| compound | system | method | heat of solution of lead on the germanium sublattice [eV] | heat of solution of lead on the germanium sublattice at the solubility limit [eV] | relaxation volume of Pb on the Ge site [Å3] |
|---|---|---|---|---|---|
| alpha-MoGe₂ | dilute Pb impurity | r2SCAN | 1.59 | 1.59 | 9.8 |